Computed values

HISS predicts that Zn4Cd2Te5Se (Cm, No. 8) has a mean atomic volume of 29 Å³/atom. PBEsol gives ordered Ca2Zn0.5Cd0.5As2 (Cm, No. 8) a mean atomic volume of 24 Å³/atom. PBEsol predicts that TiGeO4 (Pmc2_1, No. 26) has a mean atomic volume of 13 Å³/atom. PBEsol predicts that ordered Cs0.75K0.25HS (R3m, No. 160) has a mean atomic volume of 28 Å³/atom. LDA gives Rb2NaP (P6_3/mmc, No. 194) ((0001) plane strained biaxially by -0.75%) a mean atomic volume of 31 Å³/atom. PBEsol gives KBaTi2O6 (Fm-3m, No. 225) a mean atomic volume of 12 Å³/atom. r²SCAN predicts that Ag3Al5 (P4mm, No. 99) has a mean atomic volume of 16 Å³/atom. HSE06 gives AuCu2Zn (P4/mmm, No. 123) a mean atomic volume of 14 Å³/atom. r²SCAN predicts that Cd2Sn3O8 (C2/m, No. 12) has a mean atomic volume of 14 Å³/atom. vdW-DF-cx predicts that Ca2SeF2 (I4/mmm, No. 139) has a mean atomic volume of 17 Å³/atom. PBEsol gives Zn3AlO4 (I-42m, No. 121) a mean atomic volume of 12 Å³/atom. AM05 gives TiPdRhGa (I-4m2) a mean atomic volume of 14 Å³/atom.